Simulation summary

According to r2SCAN+rVV10 with HSE06 band edges, MgSe(100) on a ZnO(112̄0) substrate has a valence band discontinuity ΔE_v (positive if higher in MgSe) of 1.28 eV and a conduction band discontinuity ΔE_c (positive if higher in MgSe) of 1.29 eV.

According to r2SCAN+rVV10 with HSE06 band edges, SnSe(010) (Cmcm) on a Zn₂SnO₄(001) [spinel (100)] substrate has a valence band discontinuity ΔE_v (positive if higher in SnSe) of 2.62 eV and a conduction band discontinuity ΔE_c (positive if higher in SnSe) of 0.296 eV.

At the r2SCAN+rVV10 with HSE06 band edges level, GaAs(110) on a MgAl₂O₄(110) substrate shows a valence band discontinuity ΔE_v (positive if higher in GaAs) of 4.06 eV and a conduction band discontinuity ΔE_c (positive if higher in GaAs) of -1.90 eV.

At the r2SCAN+rVV10 with HSE06 band edges level, Y₃TaO₇(010) on a LiC(011) substrate shows a valence band discontinuity ΔE_v (positive if higher in Y₃TaO₇) of 0.351 eV and a conduction band discontinuity ΔE_c (positive if higher in Y₃TaO₇) of 0.773 eV.

According to r2SCAN+rVV10 with HSE06 band edges, YCuS₂(001) on a Nd₂O₂Se(0001) substrate, coincidence cell 2 (remark: 4f levels left out) has a valence band discontinuity ΔE_v (positive if higher in YCuS₂) of -1.13 eV and a conduction band discontinuity ΔE_c (positive if higher in YCuS₂) of -1.47 eV.

According to r2SCAN+rVV10 with HSE06 band edges, Aea2 Si2CN4(100) on Fm-3m BaTe(100) has a valence band discontinuity ΔE_v (positive if higher in Si₂CN₄) of -2.02 eV and a conduction band discontinuity ΔE_c (positive if higher in Si₂CN₄) of 1.70 eV.

At the r2SCAN+rVV10 with HSE06 band edges level, MgMoN₂(101̄2) on a GaAs(100) substrate, coincidence cell 2 shows a valence band discontinuity ΔE_v (positive if higher in MgMoN₂) of 0.330 eV and a conduction band discontinuity ΔE_c (positive if higher in MgMoN₂) of 0.303 eV.

At the r2SCAN+rVV10 with HSE06 band edges level, SrHBr(001) on a monoclinic Ga₂O₃(100) substrate shows a valence band discontinuity ΔE_v (positive if higher in SrHBr) of 0.896 eV and a conduction band discontinuity ΔE_c (positive if higher in SrHBr) of 1.50 eV.